Calculated properties

formula, symmetry, method, first-step weight loss due to H2 release [%]
AlLiH4, #65, r2SCANh, 5.31